We ran HSE06 ΔSCF on a Hf atom (bonded to 6 O at 1.92 to 2.23 Å; 3.0 Å from the defect's centre; 5.9 Å into the amorphous HfO2 from the other interface) at interstitial H (charge +1; 4.7 Å into the amorphous HfO2 from the interface) in a stack of HfO<sub>2</sub> on Al<sub>2</sub>O<sub>3</sub> (both amorphous) (remark: atoms' shifts narrowly missed their lab check; one small model of the interface; the frozen core made Hf's shifts 21% too large in test molecules) and found that its Hf 4f XPS peak shift toward higher binding energy from the average position inside the amorphous HfO<sub>2</sub> before the defect is introduced is -0.17 eV.